Calculated properties

- Ru(0001)-(2×2) with 0.25 ML of O in hcp sites, surface Ru atom (bonded to 9 Ru, and to F of the adsorbate; 1.2 Å below the adsorbate-free surface's top heavy atom; one of 2 alike) beside reacted F2 (split into 2 × F (on Ru)), 0.99 nm⁻² coverage: r2SCAN ΔSCF on r2SCAN+rVV10 geometries (remark: its lab check passed, but had no case like this; other products may be lower) Ru 3d5/2 binding energy (referenced to the Fermi level, calibrated to one measured line) 280.04 eV, Ru 3d5/2 binding energy shift relative to the substrate peak 0.05 eV, initial-state Ru 3d5/2 chemical shift referenced to the substrate signal 0.13 eV, final-state component of the Ru 3d5/2 CLS (referenced to the substrate line) -0.08 eV